Computed values

PBE+D3(BJ) gives a sheet of Bi2Se2Te (two layers, turned 180°, Se over Bi) a lattice constant a of 4.206 angstrom, an average distance from each atom to its closest neighbor of 2.942 angstrom, a thickness t measured between outermost atomic centres of 17.18 angstrom and an interlayer separation d (center to center) of 9.877 angstrom.

SevenNet-l3i5+D3(BJ) (machine-learned potential) predicts that Hf2SnSiO8 (P-1) (1 + 1 superlattice) has a bulk modulus B of 213 GPa.

optB88-vdW predicts that Ni7Si4 (P-6m2, #187) (remark: doubtful: it includes the strain energy of another functional's geometry) has a heat of formation of -0.39 eV/atom.

MS2 gives ordered TaSi0.75Ge0.25 (Pmmm, #47) (remark: doubtful: it includes the strain energy of another functional's geometry) a heat of formation of -0.13 eV/atom.

LDA gives a nanosheet of ZrS2 (bilayer, parallel stacking, S over S) an IP of 6.47 eV.

PBE+D3(BJ) gives BaSrCa2N2Cl2 (R3m, #160) (1/1 superlattice) (remark: doubtful) a harmonic average of the effective mass of holes over crystal directions of 3.784 m_0.

PBEsol gives Cd3ZnTeSSe2 (Pm, #6) (2/2 superlattice) (remark: doubtful: the cells may differ in a second way, such as a distortion that only some of them made, so their differences needn't come from the stated change) an average distance from each atom to its closest neighbor of 2.522 angstrom.

r2SCAN gives Mn2Co2SbAs (P-4m2, #115) (2/2 superlattice) (remark: doubtful: it includes the strain energy of another functional's geometry) a heat of formation of -0.22 eV/atom.